gaseous CoCl2(OH2), name: aquadichlorocobalt by binary-encounter-Bethe (BEB) theory on Hartree-Fock orbitals with an ωB97M-V threshold (remark: not checked against measurements; Hartree-Fock's electronic state may differ from DFT's) -> rate coefficient for ionization by electron impact (Maxwell–Boltzmann distribution, k_BT_e = 2 eV) 3e-16 m³/s, rate coefficient for ionization by electron impact (Maxwell–Boltzmann distribution, k_BT_e = 3 eV) 2.5e-15 m³/s, rate coefficient for ionization by electron impact (Maxwell–Boltzmann distribution, k_BT_e = 5 eV) 1.6e-14 m³/s, rate coefficient for ionization by electron impact (Maxwell–Boltzmann distribution, k_BT_e = 10 eV) 8.3e-14 m³/s
InGaZnO4 (amorphous), interstitial H (charge 0; as H on metal; nearest metals Zn at 1.7 Å, In at 2.1 Å, In at 2.7 Å, In at 3.1 Å and Ga at 3.3 Å) by r2SCAN meta-GGA (remark: not checked against measurements; a learned potential made the glass; the structure isn't a minimum in HSE06; this form is never the stable one in HSE06) -> standard deviation of the complete electron paramagnetic resonance line shape from hyperfine coupling to indium, gallium and hydrogen nuclei 25.8 mT, rms width of the whole ESR spectrum from In, Ga and H hyperfine coupling with the dominant nucleus omitted 17.9 mT, normalized participation ratio of the spin density (~170-atom cell) 0.042
bare (001) surface of C54-TiSi2, surface Ti atom (bonded to 8 Si, and to N of the adsorbate; 0.2 Å above the adsorbate-free surface's top heavy atom; one of 2 alike) beside intact adsorbed HfCp(NMe2)3, coverage 0.64 × 10¹⁴ cm⁻² by PBEsol ΔSCF on r2SCAN+rVV10 geometries (remark: its lab check passed, but had no case like this; the thin slab distorts; the surface is metastable, as it has a lower form; partly dissociated, with a bond stretched by over 18%; its calibration, in a metal, may not carry over) -> Ti 2p3/2 core-level binding energy (CLBE, Fermi-level reference, aligned to one measured peak) 454.05 eV
clean Mo(110), reaction GaMe3 → GaMe2* + Me* (dissociative adsorption), 1.12 nm² supercell by r2SCAN+rVV10 (remark: this method missed its lab check on barriers) -> forward reaction barrier from the adsorbed state 0.11 eV, ETS relative to separated reactants -1.88 eV, reverse barrier 0.95 eV
Si-site C near the boundary between SiO2 and polar-face 4H-SiC, distance from interface 1 0.8 Å, within 4H-SiC, (0001) Si-face in contact with SiO2 by HSE06 hybrid DFT (remark: one site in one model; includes a wider rearrangement of the stack; this method missed its lab check) -> +2/0 trap level above the valence band edge of 4H-SiC 0.50 eV
diffusion of the Si vacancy along the (103)[010] symmetric tilt grain boundary in C11b MoSi2 by GGA-PBEsol (remark: not checked against measurements) -> migration activation energy Ea,m parallel to [010] 0.97 eV, migration activation energy Ea,m parallel to [-301] 1.68 eV, excess migration barrier over bulk for the easiest direction 0.39 eV, migration barrier in the easiest direction minus the bulk's, plus the segregation energy -1.47 eV
a-SiO2 slab with 4.1 surface OH per nm², reaction O-H* + HfCpCl3 → O-HfCl3* + CpH (HfCpCl3 = trichloro(cyclopentadienyl)hafnium) at a full inhibitor layer of (dimethylamino)trimethylsilane (bound by SiMe3(NMe2) + H* → SiC3H9* + C2H7N; 2.8 per nm²), 1.45 nm² supercell, gas pressure 10 Pa by transition-state theory on r2SCAN+rVV10 (remark: not checked against measurements; a higher saddle may lie on the way; one patch of a glass that a learned potential made; the slab has a lower form; with estimated vibrations) -> log10 of the net turnover frequency in s⁻¹ at 150 °C, neglecting competing reactions -29.6, log10 of the net turnover frequency in s⁻¹ at 250 °C, neglecting competing reactions -24.4, log10 of the net turnover frequency in s⁻¹ at 350 °C, neglecting competing reactions -20.9
zincite (zinc oxide), Li_Zn-S_O associate, defect charge of -1 by r2SCAN meta-GGA -> average partial charge from Bader analysis of 3 oxygen atoms 2.4 Å away from the defect center -1.30 e, average partial charge from Bader analysis of 3 zinc atoms 2.9 Å away from the defect center 1.17 e, Bader effective charge of an individual Zn atom at a distance of 3.0 Å from the defect center 1.28 e, Bader effective charge of an individual O atom at a distance of 3.2 Å from the defect center -1.27 e, average partial charge from Bader analysis of 4 zinc atoms 3.2 Å away from the defect center 1.27 e, average partial charge from Bader analysis of 2 zinc atoms 3.6 Å away from the defect center 1.27 e
Cu2O(100) with 5.6 bridging OH/nm² (model of native copper oxide), reaction O-H* + Ru(tmm)(CO)3 → O-Ru(CO)3(tmm·H)* (Ru(tmm)(CO)3 = tricarbonyl(trimethylenemethane)ruthenium) at a full inhibitor layer of 3-hexyne (bound by hexyne + H* → C6H11*; 2.8 per nm²), surface cell area 1.43 nm² by optB88-vdW//r2SCAN+rVV10 (remark: not checked against measurements) -> ETS relative to the separated reactants 2.38 eV, transition-state energy relative to the adsorbed state 3.04 eV, transition-state destabilization by the inhibitor (positive if raised), inhibited minus uninhibited surface at their respective best sites 2.21 eV, ΔE_rxn (separated reactants → adsorbed products) 1.55 eV
a-InGaO (In:Ga = 1:1), H atom (neighbours In at 1.79 Å (which has 4 O); nearest O at 2.71 and 2.72 Å) at an O vacancy holding one H (charge -1; as H on metal; the missing O was bonded to 3 In; nearest metals In at 1.7 Å, In at 1.9 Å, In at 2.4 Å, Ga at 3.4 Å and In at 3.4 Å) by LAK on r2SCAN geometries (remark: such values missed their lab check, which had only other elements; a learned potential made the glass; metals trap two of the electrons, and in HSE06 such forms are almost never as stable as charge +1) -> NQCC C_Q for ²H 0.050 MHz, asymmetry parameter of the nuclear quadrupole interaction 0.19
coherent rutile TiO2/SiO2 multilayer with periodic (100) stacking, single-domain P2/m phase at 0 K, repeating sequence of 1 and 3 cation layers, strain clamped at the stress-free state, undistorted rutile axes by GGA-PBEsol (remark: the same calculation in r2SCAN+rVV10 missed its lab check; undoped rutile TiO2 comes out much too soft) -> out-of-plane εr between E = ±1 MV/cm 16.4, induced polarization perpendicular to the layers at E = 1 MV/cm 1.36 μC/cm2, volumetric energy density on charging to 1 MV cm⁻¹ perpendicular to the layer planes 0.68 J/cm³
the product complex of the gas-phase protolysis Hf(CH3O)4 + HCl → Hf(CH3O)3Cl + CH3OH, singlet by ωB97M-V//ωB97X-D3(BJ) (remark: not checked against measurements) -> enthalpy change from the free reactants at 298 K -96.4 kJ/mol
regular Ga-O bond near the a-Al2O3/a-In3GaZn2O8 interface, 0.4 Å into the amorphous Al2O3 from interface 1, total charge 0, reaction: Ga-O + H2O → Ga-OH + H-O by HSE06 hybrid DFT (remark: one path at one site in one model; not checked against measurements) -> activation barrier in the forward direction 0.87 eV
pseudomorphic Ni/Ag(100), 3 ML film by r2SCAN+rVV10 -> work function Φ 4.04 eV, minimum first-layer–substrate Ag distance 2.66 Å, Bader charge per atom in the first layer 0.03 e, unsigned Hirshfeld spin moment per atom in the outermost layer 0.94 μB, surface-layer d-band centre with respect to the Fermi level -1.69 eV
WSi2 (space group I4/mmm), C11b structure, under a constant hydrostatic tension of 2 GPa, in tension along [001], other stresses relaxed, stress and strain counted from the hydrostatic state by r2SCAN meta-GGA (remark: past the first instability in r2SCAN) -> true stress at 10% tensile strain 33.0 GPa, true stress at 12.5% tensile strain 35.9 GPa, true stress at 15% tensile strain 37.1 GPa, true stress at 16.2% tensile strain 37.4 GPa, true stress at 17.5% tensile strain 37.1 GPa, true stress at 20% tensile strain 36.1 GPa
F⁻-induced Si–Si bond scission in the silicon model cluster Si(SiH3)2(OH)–SiH3 in water, 1 M etchant, 2 more waters treated explicitly, associative channel by ωB97M-V/C-PCM//B3LYP-D4 (remark: this method missed its lab check) -> Gibbs energy change ΔG for forming the prereaction complex from the separated reactants at 25 °C 3.6 kJ/mol, Gibbs free energy of the first transition state (Si-F bond formation) relative to the separated reactants at 25 °C 29.9 kJ/mol, Gibbs energy change from the separated reactants to the first intermediate (adduct) at 25 °C 16.8 kJ/mol, G_rel of the second TS (Si–Si bond rupture, 25 °C, zero at the isolated reactants) 40.0 kJ/mol, Gibbs free energy change at 25 °C from the separated reactants to the second intermediate, with the bond broken and a new group bonded to the central atom 34.9 kJ/mol, relative free energy of the product complex (PC) at 25 °C, with the sum of the isolated reactants set to zero -65.5 kJ/mol
silicon-I, C_Si-C_i associate, charge 0, D2d symmetry, local vibrational mode: the highest of 3, mainly a stretch of C-C by r2SCAN meta-GGA (remark: the ground state's spin is unsure) -> harmonic wavenumber ν̃ 1147 cm-1, harmonic frequency calculated in the 64-atom host supercell with one k-point 1155 cm-1, harmonic wavenumber for ¹²C → ¹³C isotopic substitution at both C sites of the defect 1102 cm-1
gas-phase reaction Ta(NMe2)5 + HF → TaF(NMe2)4 + HNMe2 by PBE0-D3(BJ) (remark: not checked against measurements; the reactants first form a complex; the barrier from the reactants' complex may be much higher) -> ΔH^‡ at 298 K for one step, referenced to isolated reactants -42.3 kJ/mol, single-step activation entropy from isolated reactants at T = 298 K, p = 1 bar -142 J/(mol K)
initially unpassivated AlN(10-10) with chlorine adsorbed to an areal density of 13.0 atoms/nm², reaction 1/2 Cl2(g) → Cl(surface), 0.93 nm² supercell by HSE06//r2SCAN+rVV10 (remark: not checked against measurements; a rebuilt layer, which a real surface needn't reach) -> coverage-averaged reaction energy, 0 → this coverage -1.07 eV, interval-averaged reaction energy (coverage from 8.6/nm² to the current coverage) -0.41 eV
the reaction SiCl3N(CH3)2* → N(CH3)2* + SiCl3* on Si-terminated TaSi2(10-12) by rev-vdW-DF2 (remark: this method missed its lab check) -> transition-state energy relative to the adsorbed reactant 1.18 eV, apparent activation energy relative to the gas-phase reactant 0.45 eV
Al0.67Sc0.33N, layered hexagonal, buckling suppressed by constraint, Ga dopant on 50% of cation sites, no applied stress, one SQS realization with cell contents Ga24Sc16Al8N48 by r2SCAN meta-GGA -> lattice constant a 3.449 Å, c 4.496 Å
unsupported 8-cation-layer HfO2 (010) slab cleaved from the antipolar Pbca phase, hkl relative to a 10.0 Å × 5.2 Å × 5.0 Å cell, unpassivated by r2SCAN+rVV10 (remark: not checked against measurements; the k-mesh can miss a band edge) -> ionisation energy (mean of both faces) 8.32 eV, mean of the top- and bottom-surface EAs 4.36 eV, theoretical band gap Eg (counting any surface states) 3.96 eV
V_O near the a-HfO2/a-In3GaZn2O8 interface, interface 2, depth 2.8 Å into a-In3GaZn2O8, CN(In) = 3, CN(Zn) = 1 by TASK (remark: one site in one model; the glass itself may hold the carrier; a lower structure may be missing; the same calculation in HSE06 missed its lab check) -> thermodynamic transition level ε(+2/0) relative to the valence band maximum of amorphous In3GaZn2O8 1.44 eV
wurtzite Al0.67Sc0.33N with Mg on 6.25% of the cation sites and compensating vacancies on 2.08% of the N sites, cell relaxed to zero stress, single Al29Sc16Mg3N47 SQS, all units switched together via the layered hexagonal phase by r2SCAN+rVV10 (remark: not checked against measurements) -> transition-state energy for polarization switching, relative to the initial polar state 75.6 meV per formula unit, energy of the switched state relative to the initial state, with the dopant sites unchanged 18.7 meV per formula unit